Calculated properties

Formula; Symmetry; System; Functional; Net spin on all the As atoms [electrons]; Net spin on all the Fe atoms [electrons]; Net spin on all the Ga atoms [electrons]
zinc-blende GaAs; F-43m; interstitial Fe, charge +1, spin 3/2, about C3v symmetry; DFT-HSE06; 0.05; 2.90; 0.05